Within r²SCAN+rVV10, the band of the torsion of SH bonded to Zn (mixed with the torsion of SH2 bonded to Zn; the lower in wavenumber of 2 such; one mode per cell) on ZnS(110) (B3 structure) with a partially dissociated H$_2$S layer (1:1 with surface Zn, one-third present as SH + H) (1.2 nm² cell) (remark: not checked against measurements) is found to have an infrared intensity I$_⊥$ (per cell, field perpendicular to the surface plane) of 0.1 km/mol.
Vacancy-mediated migration of Mn in CW in P$\bar{6}$m2 (on C's site, paired with a vacancy of C) was studied in PBEsol on r²SCAN geometries (remark: the same calculation in r2SCAN missed its lab check), where its diffusion activation energy at constant vacancy concentration equals 2.90 eV.
Within DFT (r2SCAN), the C atom at the coherent Ir/Ru interface with Ir(111) ∥ Ru(0001) (most stable site, one solute atom per 0.77 nm², matched at 1:1 surface cells, rotated by 0°, Ru strained by 0.5% and 0.5%) (remark: an idealized interface, with no sites tried inside the Ru) is found to have a shortest C-Ir distance from the solute of 1.99 angstrom, a shortest C-Ru distance from the solute of 2.04 angstrom, a Bader charge of the carbon solute of -0.77 e and a carbon solute atomic volume from Voronoi analysis of 8.2 Å³.
the Σ19 (331)[1-10] symmetric tilt grain boundary in rock-salt MgO was studied in DFT-PBEsol (remark: from thin grains and few k-points, so it can be tenths of an eV off), where its highest occupied level minus bulk valence band maximum equals 0.03 eV and its lowest unoccupied state relative to the bulk CB minimum equals -1.42 eV.